DFT results

crystal & case & theory & remark & result \\
\hline
α-AlF$_3$ & As-on-Al substitution & DD-RSH-CAM & - & d$_{min}$(As–F), q = -2 1.79 angstrom; magnitude of the As displacement from its lattice site for defect charge -2 1.05 angstrom; d$_{min}$(As–F), q = -3 1.83 angstrom; magnitude of the As displacement from its lattice site for defect charge -3 1.37 angstrom; d$_{min}$(As–F), q = -4 1.86 angstrom; magnitude of the As displacement from its lattice site for defect charge -4 1.45 angstrom \\
Si_2O≡Si dangling bond near the Si(001)/SiO$_2$ interface & 1.2 Å into the Si from interface 1, total charge +1, reaction: Si-H → bare Si + H in a nearby bond & HSE & one path at one site in one model; this method missed its lab check & energy of the transition state relative to the neutral passivated site alone and a hole at the valence edge of Si 2.53 eV; energy of the final state relative to the neutral passivated site alone and a hole at the valence edge of Si 2.06 eV \\
aqueous oxidation of the Si-Si bond of Si(GeH3)2(OH)-SiH3 (a cluster model of SiGe) by peracetic acid & 3 extra explicit H2O, [etchant] = 1 M, multistep oxidation, not the lowest path found & ωB97M-V/SMD//B3LYP-D4 & this method missed its lab check & Gibbs free energy of activation ΔG‡ at 25 °C for the greatest climb from the reactants or any previously reached minimum 91.3 kJ mol⁻¹ \\
solid Al2(dmap)2(Me)4 & molecular lattice, sp. gr. P21/c, primitive-cell Z = 4, hypothetical packing borrowed from the In congener, ordered version of a disordered structure & rev-vdW-DF2 & - & crystal density 1.112 g cm⁻³; lattice constant along the unique axis 7.653 angstrom \\